DFT (PBEsol) run on ordered Si0.5Ge0.5(11-20) surface in R-3m, no. 166, 5.9 Å slab, dangling bonds saturated with H finished: CBM depth below vacuum = 3.28 eV
RPBE run on Ga2O3(11-20) surface in R-3, no. 148, t_film = 10.2 Å finished: CBM depth below vacuum = 5.36 eV [observed: Ga2O3 (C2/m): electron affinity 4 eV]